{"formula": "La2Sc3P4As", "sg": "Imm2, No. 44", "case": "+2.4% (010) biaxial strain", "xc": "r2SCAN", "longest distance from As to its first shell of neighbours [Å]": 3.050, "strain normal to the (010) plane [%]": -0.974}
{"formula": "Al4P2AsSb", "sg": "Amm2, No. 38", "case": "+1.5% (001) biaxial strain", "xc": "r2SCAN", "longest distance from As to its first shell of neighbours [Å]": 2.501, "strain normal to the (001) plane [%]": -1.458}
{"formula": "NbAs2", "sg": "C2/m, No. 12", "case": "+1% (001) biaxial strain", "xc": "r2SCAN", "longest distance from As to its first shell of neighbours [Å]": 3.096, "strain normal to the (001) plane [%]": -0.544}
{"formula": "Al3PAsSb", "sg": "Cm, No. 8", "case": "pressure: 0.5 GPa", "xc": "r2SCAN", "longest distance from As to its first shell of neighbours [Å]": 2.470, "change in volume [%]": -0.678}
{"formula": "Al2In2PAs3", "sg": "C2/m, No. 12", "case": "+3.6% (001) biaxial strain", "xc": "PBEsol", "longest distance from As to its first shell of neighbours [Å]": 2.954, "strain normal to the (001) plane [%]": -2.514}
{"formula": "GaAl3As2PSb", "sg": "Pm, No. 6", "case": "-1% (001) biaxial strain", "xc": "HSE06", "longest distance from As to its first shell of neighbours [Å]": 2.515, "strain normal to the (001) plane [%]": 0.501}
{"formula": "In4PAsSb2", "sg": "Pmm2, No. 25", "xc": "r2SCAN", "longest distance from As to its first shell of neighbours [Å]": 2.672}
{"formula": "InGaAlVAs4", "sg": "Pm, No. 6", "case": "uniaxially strained by +1.6% along [100]", "xc": "r2SCAN", "longest distance from As to its first shell of neighbours [Å]": 2.633, "mean transverse strain [%]": -0.420}